First-principles data

| Compound | Symmetry | System | Method | Remark | Result |
|---|---|---|---|---|---|
| dissociation of RhS⁺ into Rh and S⁺ in the gas phase | - | - | ωB97M-V//ωB97X-D3(BJ) | not checked against measurements; a ground state's spin is unsure; an atom's spin-orbit lowering may be too small | dissociation energy at 0 K 5.67 eV |
| ruthenium aluminide | Pm$\bar{3}$m | shear plane (123), shear direction [11$\bar{1}$], remaining stresses zero | DFT-r2SCAN | run without spin, though a magnetic state lies lower at the highest stress; past the first instability in r2SCAN | shortest Ru-Al distance (among the unstrained crystal's neighbours, at the highest stress) 2.52 Å; longest Ru-Al distance (among the unstrained crystal's neighbours, at the highest stress) 2.94 Å; shortest Ru-Ru distance (among the unstrained crystal's neighbours, at the highest stress) 2.77 Å; longest Ru-Ru distance (among the unstrained crystal's neighbours, at the highest stress) 3.30 Å; shortest Al-Al distance (among the unstrained crystal's neighbours, at the highest stress) 2.77 Å; longest Al-Al distance (among the unstrained crystal's neighbours, at the highest stress) 3.30 Å |
| gaseous AsH2(OEt)⁺ | - | doublet, cation of: ethoxyarsine | ωB97X-D3(BJ) | - | As-H distance (center to ligand) 1.508 Å; As-O distance 1.705 Å; H-As-H angle 109 degrees; smallest H-As-O angle 101 degrees; largest H-As-O angle 109 degrees |
| CrB-type ZrAl | Cmcm | r2SCAN structure, axes a < c < b | LAK | - | mean Fermi velocity 5.56 ×10⁵ m/s |
| fluorine substituting for oxygen in amorphous gallium zinc oxide with Ga:Zn = 1:5 | - | on O site, pre-defect bond distances to Ga/Zn/Zn = 1.80/1.89/1.98 Å | HISS | a learned potential made the glass; not checked against measurements; one site in one model | reaction energy of filling the O vacancy (negative if favourable) (from ½F2, charge 0 when empty and +1 when filled, Fermi level at the conduction band minimum) -4.27 eV; reaction energy of filling the O vacancy (negative if favourable) (from ½F2, charge +2 when empty and +1 when filled, Fermi level at the conduction band minimum) -5.75 eV |
| one absorbed water molecule (undissociated or split into a hydroxyl pair) in amorphous InGaZnO$_{4}$ prepared at a cooling rate of 3 K/ps | - | at a site beside a void where it rests at charge 0 as two hydroxyls, with O bonded to Ga at 1.92 Å, Zn at 1.96 Å, and O bonded to Ga at 1.92 Å, Zn at 2.06 Å, In at 2.28 Å, Fermi level at the conduction band minimum, against water vapour | DD-PBE0 | a learned potential made the glass; not checked against measurements, and a related check on crystals missed; without dispersion; one site in one model | formation energy (charge 0) -1.38 eV |
| tBuCOOH adsorbed on bare θ-TaN(0001), ending in Ta | - | coverage 1.12 per nm², reacted: split into C5H9 (on Ta), O (on Ta) and OH (on Ta), 2 C-O bonds opened | rev-vdW-DF2 | the same calculation in r2SCAN+rVV10 missed its lab check; the surface is metastable, as it has a lower form; other products may be lower | reactive adsorption energy from the gas (negative if exothermic) -7.80 eV |
| the gas-phase dissociative ionization e⁻ + CF3CH2OCF2CHF2 → CHF2CF2OCHCF3 + H⁺ + 2 e⁻ | - | parent molecule: 1,1,2,2-tetrafluoroethyl 2,2,2-trifluoroethyl ether | B2GP-PLYP-D3(BJ)//ωB97X-D3(BJ) | this method's mean absolute error is over its lab check's limit | thermochemical threshold energy at 0 K 17.75 eV |
| a-SiO$_{2}$ slab with 4.1 surface OH per nm² | - | reaction [C2H5O]* + MoCl5 → Cl* + [C2H5O]MoCl4 at a full inhibitor layer of ethanol (bound by EtOH + OH* → C2H5O* + H2O; 3.4 per nm²), at a gas pressure of 10 Pa, in a 1.45 nm² simulation cell | transition-state theory on optB88-vdW//r2SCAN+rVV10 | not checked against measurements; one patch of a glass that a learned potential made; the slab has a lower form; with estimated vibrations | log10 of the net rate per site in s⁻¹, ignoring competing reactions (250 °C) -4.5; log10 of the net rate per site in s⁻¹, ignoring competing reactions (400 °C) -3.9; log10 of the net rate per site in s⁻¹, ignoring competing reactions (550 °C) -3.4 |
| gaseous tBuCOOH | - | name: pivalic acid | binary-encounter-Bethe (BEB) theory on Hartree-Fock orbitals with an ωB97M-V threshold | not checked against measurements | electron energy at the peak of the ionization cross section 84 eV |
| H$_{3}$PO$_{4}$-assisted hydrolysis of the Si–O bond in Si(OH)$_{3}$-OTi(OH)$_{3}$ (titanium silicate cluster model) in aqueous solution | - | associative attack at 1 molar etchant, with 3 more water molecules included explicitly | B3LYP-D4/C-PCM | this method missed its lab check; the metal has fewer neighbors than in many solids, so may react far more easily than its film; the metal may hold too few waters; forms with a further bridge, which can be much lower, were left out | Gibbs energy rise at 25 °C (between the two points that set ωB97M-V's barrier) 77.7 kJ/mol |
| the gas-phase dissociative ionization e⁻ + AsH2Cl → AsH2 + Cl⁺ + 2 e⁻ | - | - | PBE0-D3(BJ)//ωB97X-D3(BJ) | not checked against measurements | thermochemical threshold energy at 0 K 16.11 eV |
| bilayer of WSSe (Se-W-S from the bottom) on MoSSe (Se-Mo-S from the bottom) in AbA AcA stacking | - | stacking notation starts at the bottom, capitals mark anions, common in-plane lattice imposed on the layers | rev-vdW-DF2 | not checked against measurements | electrostatic potential step (vacuum above minus below) -1390.5 mV |
| amorphous HfO2 with 6.7 OH per nm² | - | reaction O-H* + HfCp(NMe2)3 → O-Hf(C5H5)(NMe2)2* + HNMe2 (HfCp(NMe2)3 = (cyclopentadienyl)tris(dimethylamido)hafnium), 1.19 nm² cell | r2SCAN+rVV10 | one patch of a glass that a learned potential made | H-N distance at the transition state (a bond that the reaction forms) 1.45 Å; Hf-O distance at the transition state (a bond that the reaction forms) 2.11 Å; O-H distance at the transition state (a bond that the reaction breaks) 1.12 Å; Hf-N distance at the transition state (a bond that the reaction breaks) 2.19 Å; lower bound on the transition state's imaginary frequency 219 cm-1; zero-point correction to the transition-state energy (relative to the separated reactants) 0.09 eV |
| SiCl$_{2}$SiCl$_{3}$ adsorbed on the Si-terminated CoSi$_{2}$(111) surface pre-covered by 2.7 Co nm⁻² | - | surface cell area 1.12 nm² | r2SCAN+rVV10//rev-vdW-DF2 | the same calculation in rev-vdW-DF2 missed its lab check on clean surfaces; may include the slab's own magnetism; an adsorbate has partly split | formation energy (against HCl(g), SiH4(g) and H2(g)) -6.52 eV; change in adsorption energy from the clean surface (positive if weaker) -1.11 eV |
| AlCl3 adsorbate on a hydroxylated In2O3(111) surface (bixbyite structure) with a bridging OH coverage of 3.4 per nm² | - | intact molecule, surface coverage 0.56 nm^-2 | r2SCAN+rVV10 | at best metastable, as a reacted form is lower in r2SCAN+rVV10 | net Bader charge on the adsorbate 0.05 e; vacuum level shift on adsorption 0.76 eV |